MACE-MPA-0 (machine-learned potential) run on orthorhombic Co3Fe3Pt2 in Fmmm finished: V/N = 12.7 Å3/atom
DFT-LDA run on monoclinic ordered In0.25Al0.75P0.5As0.5 in Cm finished: V/N = 22.3 Å3/atom
r2SCAN meta-GGA run on TiTa6Nb2 in P-3m1 finished: V/N = 17.9 Å3/atom
DFT-LDA run on tetragonal AlBaOSr2 in P4/mmm finished: V/N = 27.1 Å3/atom